Compound  System  Theory  Remark  Result
interstitial H near the GeO<sub>2</sub>/Ge(001) interface  Δz = 6.3 Å into Ge from interface 1, 2 Ge bonded in the +1 state, 1 Ge in the -1 state  r²SCAN  one site in one model; one charge is only metastable; the same calculation in HSE06 missed its lab check  transition level above valence band of Ge (+1/0) 0.29 eV
a Ge dangling bond (backed by two Ge and one O) near the interface of Al2O3 on Ge(001)  0.2 Å into the Ge from interface 2, the lower (001) face of Ge against Al2O3  HSE06  one site in one model; a metastable level; this method failed its lab check on Si and SiC  transition level above valence band of Ge (+1/0) 0.36 eV; transition level below conduction band of Ge (+1/0) 0.31 eV; transition level above valence band of amorphous Al2O3 (+1/0) 2.61 eV; transition level below conduction band of amorphous Al2O3 (+1/0) 2.83 eV; transition level above valence band of Ge (0/-1) 0.15 eV; transition level below conduction band of Ge (0/-1) 0.51 eV